Computed values

- Ru$_{2}$Ni$_{3}$Al$_{3}$Si$_{2}$ (No. 38): revTPSS (remark: doubtful: it includes the strain energy of another functional's geometry) energy of formation -0.69 eV per atom